Compound; Space group; System; Functional; Remark; Result
Ru₃RhAl₄; Im3̄m; -; LDA (VWN); doubtful; near-Fermi-level density of states (DOS, window half-width ≈ 0.4 eV) 0.642 states/eV per atom
ScYN₂; P3m1; at 3 GPa; PBE; -; theoretical energy band gap 1.3 eV
MoP; P6₃/mmc; -; WC; -; near-Fermi-level density of states (DOS, window half-width ≈ 0.4 eV) 0.436 states/eV per atom
Sc2Ge2Te5; P-3m1; at 4 GPa; rev-vdW-DF2; -; mean atomic volume 26 Å³ per atom